Compound; System; Functional; Remark; Energy relative to the unstrained cell [meV/atom]; Mean in-plane stress, positive in tension [N/m]
CdO; two-dimensional crystal, -1.2% biaxial strain in its plane; rSCAN; doubtful; 5.518; -1.256